trigonal Al2GaN3 in P-3m1, No. 164, neutral Al on the N site (next to 6 Al), periodic cell with 24 atoms | r2SCAN (remark: doubtful: the moment doesn't fit the electron count, so bands are partly filled on this k-mesh) | net spin moment of the cell 0.625 μB | largest spin moment on one atom 0.110 μB
wurtzite CSi, P at the C position, substituted fraction x = 1/24 | HSE06 (remark: doubtful) | net spin moment of the cell 0.249 μB | largest spin moment on one atom 0.003 μB